With r2SCAN, we obtain for a carbon–gallium defect pair (C_O–Ga_Hf) in ordered Hf0.5Zr0.5O2 (Pc) (polar orthorhombic phase, Hf and Zr in alternate (001) planes, charge +1, at a 4-fold site of O, C1 symmetry, atom: the defect's C, with 2 O, 1 Ga and 2 Zr as neighbours) a largest principal self-force constant with all other atoms frozen of 30.8 eV/Å², a middle eigenvalue of the on-site force-constant matrix with all other atoms held fixed of 20.7 eV/Å² and a smallest eigenvalue of the on-site force-constant matrix with all other atoms held fixed of 15.3 eV/Å².
Calculations on P on Te's site next to interstitial H in zinc-blende CdTe (F-43m) (charge 0, C3v symmetry, atom: the defect's P, with 1 H and 3 Cd as neighbours) with r2SCAN (remark: the structure may be metastable in r2SCAN) yield a largest principal self-force constant with all other atoms frozen of 21.4 eV/Å², a middle eigenvalue of the on-site force-constant matrix with all other atoms held fixed of 9.69 eV/Å² and a smallest eigenvalue of the on-site force-constant matrix with all other atoms held fixed of 9.67 eV/Å².